Crystal & Space group & Case & Theory & Remark & Result \\
\hline
hydroxylated bixbyite In2O3(111) with 3.4 bridging OH/nm² & - & reaction O-H* + O-In(acac)2* → (O)2In(acac)* + Hacac (later ligand exchange; following O-H* + In(acac)3 → O-In(acac)2* + Hacac; the grafted In is bonded to one O and one OH of the surface), 1.78 nm² cell & r²SCAN+rVV10 & - & Bader net atomic charge on the reacting H atom, transition state 0.65 e; Bader net atomic charge on the reacting In atom, transition state 1.97 e \\
single adatom of Pt at a step of type A (square microfacet) on Pd(111) & - & - & transition-state theory on r²SCAN+rVV10 with PBEsol's prefactor & this method missed its lab check on barriers; the adatom is metastable, as it's lower once it enters or rearranges the surface; the slab's magnetism may be an artefact; the prefactor is assumed, and may be tenfold off & single-path rate of adatom descent at the step via atomic exchange at 25 °C 2.5e+09 s⁻¹; single-path rate of adatom descent at the step via atomic exchange at 100 °C 9.5e+09 s⁻¹; single-path rate of adatom descent at the step via atomic exchange at 250 °C 4.2e+10 s⁻¹ \\
α-Al2O3 & R-3c & C on O's site next to Y on Al's site, charge +3, C1 symmetry & r²SCAN & - & average C–O bond length over 2 bonds to the defect C 1.422 Å; net spin magnetic moment 1 μ_B \\
SiO2(101) in the α-cristobalite structure, with 2.4 trimethylsilyl ether (OSiMe3) groups and 2.4 OH per nm² & - & reaction O-H* + AlMe3 → O-AlMe2* + CH4 (first ligand exchange), 1.63 nm² cell & transition-state theory on HSE06-D3(BJ)//r²SCAN+rVV10 with a CCSD(T) cluster correction & r2SCAN+rVV10 missed its lab check on barriers & log10 of the rate constant (s⁻¹) for reaction from the adsorbed state at 300 °C 6.4; log10 of the rate constant (s⁻¹) for reaction from the adsorbed state at 400 °C 7.1 \\
amorphous indium gallium zinc oxide with an atomic ratio of In:Ga:Zn = 4:1:1 & - & In atom (bonded to 4 O and 1 H; to 5 O without the defect; 2.17 Å from the defect) at an O vacancy holding one H (charge +1; as H on metal; the missing O was bonded to 3 In; nearest metals In at 2.1 Å, In at 2.2 Å, In at 2.2 Å, In at 3.0 Å and In at 3.5 Å) & r²SCAN & such values missed their lab check, which had only other elements; a learned potential made the glass & ¹¹⁵In nuclear quadrupole coupling constant (C_Q) -233 MHz; asymmetry η_Q of the quadrupole coupling tensor 0.60 \\
orthorhombic Si2N2O (disilicon dinitride oxide) & Cmc21 & complex formed by a P-for-Si substitution and a B-for-Si substitution, charge 0, C1 symmetry, local vibrational mode: the highest of 2, mainly a stretch of O-P & r²SCAN & may lie within the host's longitudinal optical band & modal KE fraction (O neighbour, 1.48 Å from defect P) 0.53; fraction of the mode's kinetic energy localized on the defect's P atom 0.34 \\
scission of the Si-N bond of Si(OH)3-NH2 (a Si3N4 model cluster) by OH⁻ in aqueous solution & - & 2 further explicit waters, etchant at 1 mol/L, associative path & r²SCAN-D4/SMD//B3LYP-D4 & this method missed its lab check; the change with temperature is unreliable; ωB97M-V's Si-N barriers are far below those from measured etch rates & per-bond log10 TST rate (rate in s⁻¹) for 1 M etchant at T = 80 °C 6.0 \\
monoclinic HfO2 & P21/c & F on O's site next to Nb on Hf's site, charge 0, spin 1, on the O site with 3 Hf at a mean 2.08 Å, about C1 symmetry, nucleus: Nb with 6 O at 2.09 to 2.27 Å and 1 F at 2.22 Å, part of the defect and with the most spin & HSE06 & transition-metal guests' couplings missed their lab check; the orbital term is left out, and may be large & anisotropic hyperfine constant b of ⁹³Nb (A∥ = a + 2b) -26.2 MHz \\
SiH3N(CH3)2 on Co/Si-terminated CoSi(100) with preadsorbed Cp (1.9 nm⁻²) & - & 1.56 nm² cell & r²SCAN+rVV10//rev-vdW-DF2 & the same calculation in rev-vdW-DF2 missed its lab check on clean surfaces; it may split as it lands; the slab's lower magnetic state isn't used & adsorbate binding energy (negative = attractive) -2.15 eV \\
gas-phase dissociative ionization e⁻ + ZnCpCl → ZnCl + Cp⁺ + 2 e⁻ & - & - & CCSD(T)//ωB97X-D3(BJ) & not checked against measurements & E_th (thermochemical, 0 K) 11.63 eV \\
F-terminated Si(100)-(2×1) (one F per dimer atom) & - & Zr atom (bonded to 3 N and 5 C, and to F of the surface) of intact adsorbed ZrCp(NMe2)3, coverage 0.85 per nm² & r²SCAN on r²SCAN+rVV10 geometries & at best metastable, as a reacted form is lower & Bader atomic charge q(Zr) in the electronic ground state 2.31 e; Bader charge of Zr with the core hole (hole charge included) 2.18 e; Bader electrons gained by the adsorbate upon core-hole creation (overestimates the charge transfer) 0.17 \\
anatase TiO2(001) with 10.9 HBr per nm² adsorbed on the clean surface & - & 1.28 nm² cell & rev-vdW-DF2//r²SCAN+rVV10 & a lower structure may exist; a rebuilt layer, which a real surface needn't reach; the starting surface has a lower form & ΔV_vac relative to the unmodified surface, referenced to the bulk-like potential in the slab interior 0.76 eV \\
cubic Sc2O3 & Ia-3 & N on O's site, net spin 2 μB at charge +3 and 1 μB at charge +2 & r²SCAN & one charge is never the lowest (negative U); from an extrapolated curve; such barriers missed their lab check, and real ones can be far lower & electron capture barrier from Marcus theory (initial charge state +3) 1.80 eV; Marcus barrier height for hole trapping at the defect with charge +2 0.11 eV \\
initially bare Ru(10-10), after adsorbing 17.4 H per nm² & - & 0.92 nm² cell & r²SCAN+rVV10 & from a provisional projection; r2SCAN+rVV10's magnetism here may be an artefact & mean ICOHP per H–Ru bond, added H with 3 Ru neighbours -1.56 eV; average H–Ru ICOBI of added H atoms coordinated to 3 Ru 0.22 \\
wz-ZnO with a cation-site Ca concentration of 25% & - & (0001) film at +2% biaxial strain, one quasi-random Zn36Ca12O48 cell, lowest unconstrained path found for polarization reversal in 48 formula units & LDA & not checked against measurements & polarization switching barrier 36.0 meV per formula unit \\
amorphous indium gallium zinc oxide with an atomic ratio of In:Ga:Zn = 1:1:4 & - & Zn atom (bonded to 3 O; to 4 O without the defect; 3.82 Å from the defect) at interstitial H (charge -1; as a hydroxyl; nearest metals Zn at 2.5 Å, Zn at 2.5 Å, In at 2.7 Å, Zn at 2.7 Å and Zn at 2.8 Å) & r²SCAN & not checked against measurements; a learned potential made the glass; metals trap two of the electrons, and in HSE06 such forms are almost never as stable as charge +1; includes a lasting rearrangement of the glass; without the cell's charged background, about 0.2 eV higher per unit of positive charge; with the core hole its sign may differ & Zn 1s binding energy shift in the initial-state approximation, relative to the Zn mean in the pristine film 0.25 eV; change in the atom's initial-state Zn 1s binding energy on introducing the defect 0.45 eV \\